When ZrO2 [P42/nmc] is calculated with HSE06@PBE, the calculated bandgap energy is 6.06 eV. As measured, ZrO2 (P42/nmc) has a band gap of 5.8 eV (tetragonal). We ran DFT (PBEsol) on wurtzite SiGe and found that its calculated bandgap energy is 0.35 eV. In experiments on Si0.5Ge0.5 (alloy, amorphous), the optical gap is 1.43 eV (film, hydrogenated a-Si,Ge:H, about 50 at.% Ge, magnetron sputtered, Tauc plot). We ran HSE06 hybrid DFT on SnSi3O8 [Pmm2] and found that its calculated bandgap energy is 5.01 eV. We ran PBE0 on Sn3SiGe4 [Cm, no. 8] (under biaxial strain of +1% in the (001) plane) (remark: doubtful: the k-mesh, or the interpolation on it, may be too coarse) and found that its calculated bandgap energy is 0.51 eV.